Within optPBE-vdW, Ti2Sn2Te3SSe4 in No. 1 (sheared by +2.4% between the [010] and [001] axes) (remark: doubtful: the gap is so narrow that the bands may be crossed or inverted) is found to have a computed band gap of 0.11 eV.
SrGe4O9 in No. 5 was studied in HISS, where its lowest optical phonon at the zone centre (negative if imaginary) equals 69.56 cm⁻¹.
Cu2InAlS4 in No. 121 was studied in PBEsol, where its mean electron effective mass equals 0.13 electron masses.
1T-VSe2 in No. 164 (-1.6% biaxial strain parallel to (0001)) was studied in r²SCAN+D3(BJ), where its strain normal to the (0001) plane equals 1.393 %.
Ba4AsSbBr2 in No. 10 was studied in PBEsol, where its formation energy equals -1.62 eV per atom.
Within B1WC, BeNa2SnS4 in I-4 is found to have a computed band gap of 3.42 eV.
Within PET-OMAD-S (machine-learned potential), ordered AlP0.5Sb0.5 in No. 156 (+3% biaxial strain parallel to (0001)) is found to have an energy relative to the unstrained cell of 16.64 meV/atom and a mean in-plane stress, positive in tension of 3.566 GPa.
Within r²SCAN+D3(BJ), Y3Se2SF3 in No. 155 is found to have a hole mass (harmonic mean over directions) of 0.563 m_e and a highest zone-centre vibration of the computed cell of 372.5 cm⁻¹.
Within r2SCAN, Zn4SSe3 in R3m is found to have a lattice constant a of 3.957 Å, a lattice constant c of 38.79 Å, a density of 5.023 g/cm³ and a mean distance to the nearest neighbour of 2.405 Å.
Within PBEsol, ordered In0.6Ga0.4As in No. 160 (+3% biaxial (0001) strain at constant perpendicular cell length) is found to have a lowest optical phonon at the zone centre (negative if imaginary) of 33.57 cm⁻¹.
Within PET-OMat-S (machine-learned potential), In3As2Sb in No. 186 (remark: metallic, and in good metals electrons carry most of the heat; the lattice part leaves out scattering by electrons, so may be too high) is found to have a mean lattice thermal conductivity at 300 K of 7.289 W/(m K), a lattice thermal conductivity across the c axis at 300 K of 7.876 W/(m K), a lattice thermal conductivity along the c axis at 300 K of 6.117 W/(m K) and a mean lattice thermal conductivity at 300 K with a single isotope of each element of 7.309 W/(m K).
Within GAM, Pb4SnS4Se in No. 166 (+1% biaxial strain parallel to (0001)) is found to have a lowest optical phonon at the zone centre (negative if imaginary) of -84.95 cm⁻¹.